First-principles data

optB88-vdW//rev-vdW-DF2 gives SiH(CH3)3(ads) → Si(CH3)3(ads) + H(ads) on Me-amd-precovered (2.5 nm⁻²) Ir(111) (1.61 nm² cell, Me-amd: N,N'-dimethylacetamidinate) (remark: the same calculation in rev-vdW-DF2 missed its lab check on clean surfaces' barriers; the path may rise further; only an estimate, as no saddle converged) an activation barrier from the adsorbed reactant of 0.06 eV and an energy of the transition state relative to the gas-phase reactant of -0.73 eV.

RPBE//rev-vdW-DF2 predicts that the reaction CH2C(O)CHC(CH)O* → CH2C(O)CHC(C)O* + H* on Rh(100) has an activation barrier from the adsorbed reactant of 0.48 eV.